Computed values

AgLi2F6 (space group P4_2/mnm, no. 136) / DFT (r2SCAN) / m_e* along c: 20 mₑ
C13H9BrF5N (space group Pc, no. 7) / r2SCAN+rVV10 / electron effective mass perpendicular to the ab plane: 2.6 mₑ / b-axis electron effective mass: 2.8 mₑ / electron m* (∥ a): 5.6 mₑ
K2Ta4O11 (space group R-3c) / DFT (r2SCAN) / electron mass m* in the basal (ab) plane: 2.0 mₑ / m_e* along c: 1.2 mₑ
WMnMg2O6 (space group R3, no. 146) / r2SCAN+U / electron mass m* in the basal (ab) plane: 2.2 mₑ / m_e* along c: 14 mₑ
TcRbO2F4 (space group P-42_1m, no. 113) / r2SCAN+rVV10 / electron mass m* in the basal (ab) plane: 27 mₑ
C24H24N2O2 (space group P-1, no. 2) / r2SCAN+rVV10 / electron m* (∥ a): 2.3 mₑ / m_e* at 11° from [01−1]: 30 mₑ
HfCu2SeS2 (space group C2/m, no. 12) / DFT (r2SCAN) / b-axis electron effective mass: 0.43 mₑ / m_e* (18° from a*): 1.1 mₑ / effective mass m_n* for electrons 18° away from the c axis: 2.7 mₑ
Ba2Zn2As2O (space group P63/mmc) / DFT (r2SCAN) / electron mass m* in the basal (ab) plane: 0.063 mₑ / m_e* along c: 0.32 mₑ
MgTe (space group P63/m) / r2SCAN+rVV10 / electron mass m* in the basal (ab) plane: 0.31 mₑ / m_e* along c: 0.23 mₑ
CaSnIrO6 (space group P-31c) / DFT (r2SCAN) / electron mass m* in the basal (ab) plane: 1.3 mₑ / m_e* along c: 7.0 mₑ
Rh2S2IBr (space group Cm, no. 8) / r2SCAN+rVV10 / effective mass m_n* for electrons 9° away from the c axis: 0.21 mₑ / b-axis electron effective mass: 1.1 mₑ / m_e* (9° from a*): 1.8 mₑ
Bi2BrF5 (space group Immm, no. 71) / DFT (r2SCAN) / m_e* along c: 0.21 mₑ / electron m* (∥ a): 1.3 mₑ / b-axis electron effective mass: 1.3 mₑ
Sc5RbSe8 (space group C2/m, no. 12) / r2SCAN+rVV10 / b-axis electron effective mass: 0.67 mₑ / electron effective mass along a direction 3° from [100]: 1.1 mₑ / electron effective mass at 3° from c*: 2.6 mₑ
Pa3NpN7 (space group Cmcm) / DFT (r2SCAN) / m_e* along c: 2.1 mₑ / b-axis electron effective mass: 3.5 mₑ / electron m* (∥ a): 6.3 mₑ
Sn2Bi2Te5 (space group P-3m1, no. 164) / r2SCAN+rVV10 / electron mass m* in the basal (ab) plane: 0.16 mₑ / m_e* along c: 0.65 mₑ
lithium tetrafluoroaluminate (space group P2_1/c, no. 14) / DFT (r2SCAN) / effective mass m_n* for electrons 6° away from the c axis: 0.58 mₑ / b-axis electron effective mass: 0.62 mₑ / m_e* (6° from a*): 0.66 mₑ
BiSr2CsO5 (space group Immm, no. 71) / DFT (r2SCAN) / m_e* along c: 0.50 mₑ / electron m* (∥ a): 0.52 mₑ / b-axis electron effective mass: 1.1 mₑ
Pu2NBr3 (space group C2/m) / r2SCAN+rVV10 / b-axis electron effective mass: 6.4 mₑ
HfCrF6 (space group I4/mmm, no. 139) / r2SCAN+U / electron mass m* in the basal (ab) plane: 1.4 mₑ
FeTi2O5 (space group Cmcm) / r2SCAN+U / electron m* (∥ a): 1.3 mₑ / m_e* along c: 3.9 mₑ
C19H14O4 (space group P-1, no. 2) / r2SCAN+rVV10 / m_e* at 6° from [1−10]: 8.2 mₑ / effective mass m_n* for electrons 9° away from the c axis: 14 mₑ
SnMn2CdCl8 (space group P2/m, no. 10) / r2SCAN+U+rVV10 / electron m* (∥ a): 1.2 mₑ / b-axis electron effective mass: 1.7 mₑ / m_e* along c: 21 mₑ
NpTlK2S4 (space group P2/m, no. 10) / r2SCAN+rVV10 / b-axis electron effective mass: 1.5 mₑ
Ba7B4S13 (space group C2/c) / r2SCAN+rVV10 / effective mass m_n* for electrons 6° away from the c axis: 1.8 mₑ / m_e* (6° from a*): 3.4 mₑ / b-axis electron effective mass: 11 mₑ
PbFeNpO6 (space group P-31c) / r2SCAN+U / electron mass m* in the basal (ab) plane: 48 mₑ / m_e* along c: 43 mₑ
TcU3Rb2O12 (space group R-3m, no. 166) / DFT (r2SCAN) / electron mass m* in the basal (ab) plane: 12 mₑ / m_e* along c: 47 mₑ
La2HBr3 (space group C2/m, no. 12) / r2SCAN+rVV10 / b-axis electron effective mass: 0.77 mₑ / electron effective mass at 8° from c*: 1.6 mₑ / electron effective mass along a direction 8° from [100]: 8.2 mₑ
YRbS2 (space group R-3m, no. 166) / r2SCAN+rVV10 / electron mass m* in the basal (ab) plane: 0.51 mₑ / m_e* along c: 0.69 mₑ
FeAl2Se3S (space group P1) / DFT (r2SCAN) / effective mass m_n* for electrons 24° away from the c axis: 3.0 mₑ / electron effective mass at 2° from the b axis: 6.8 mₑ
In2FeNa3O6 (space group C2/m, no. 12) / r2SCAN+U / b-axis electron effective mass: 0.78 mₑ / electron m* (∥ a): 0.90 mₑ / electron effective mass perpendicular to the ab plane: 2.5 mₑ
Li3SrVN3 (space group R-3) / DFT (r2SCAN) / electron mass m* in the basal (ab) plane: 3.7 mₑ / m_e* along c: 5.5 mₑ
C15H19NO5 (space group P-1, no. 2) / r2SCAN+rVV10 / electron effective mass at 3° from the b axis: 5.5 mₑ / m_e* (5° from a*): 39 mₑ